Simulation summary

r2SCAN predicts that the (100) surface of Y2Pt2In in P4/mbm (7.7 Å film) has a specific surface energy of 1.49 J/m².

PET-MAD-S 1.6 (machine-learned potential) predicts that a neutral ruthenium monovacancy in Sr3Ru4Sn4 in I-42m (33-atom cell, μi = μi(pure element)) has an E_f of 0.72 eV.